| crystal | space group | method | result |
|---|---|---|---|
| RuRh2Ga3 | P-3m1 | r²SCAN | ρλ figure of merit along the worst transport axis 21.0 ×10⁻¹⁶ Ω m² |
| tantalum rhodium aluminum carbide Ta<sub>3</sub>RhAl<sub>2</sub>C | Fd-3m | r²SCAN | spectral reflectance R(λ) at 450 nm 53 %; spectral reflectance R(λ) at 550 nm 49 %; spectral reflectance R(λ) at 633 nm 55 %; spectral reflectance R(λ) at 650 nm 55 % |